compound; space group; functional; lightness (L*); a* coordinate in CIELAB color space; b* value; CIELAB chroma C*
Zn3Rh3Mn; R-3m; r²SCAN; 79; 3; 1; 3
RhPtTe3; R-3m; r2SCAN+rVV10; 80; -1; -3; 3
Mg5Rh4Ir; P4/mmm; r²SCAN; 78; 2; 3; 4
In2La3Ge; P-3m1; r²SCAN; 81; 1; 2; 3
Sr2Ga5Al3; Ibam; r²SCAN; 81; 1; -4; 4
Zr4GeC2; Cmcm; r²SCAN; 72; -1; 0.00; 1
IrFeY; Imma; r²SCAN; 78; 0.00; -1; 1
Pt2Mg3Ba; C2/m; r²SCAN; 83; -3; 14; 14